First-principles data

crystal; symmetry; case; method; result; experiment
iodine trifluoride; No. 2; -; r2SCANh; theoretical minimum direct band gap 2.969 eV; -
Na₂I₃BrF₂; No. 107; -; HISS; "theoretical minimum direct band gap 2.637 eV; harmonic average of the effective mass of holes over crystal directions 0.959 mₑ"; -
In2S3; R-3c; +1% uniaxial strain along [11-20], other dimensions held; HSE06; "theoretical minimum direct band gap 1.616 eV; E(ε) − E(0) 0.835 meV/atom; tension-positive uniaxial stress 1.293 GPa"; unstrained In2S3 (β, I41/amd): smallest direct gap 2.03 eV (300 K, optical)
MgCdSSe; R3m; -; vdW-DF-cx; theoretical minimum direct band gap 1.194 eV; -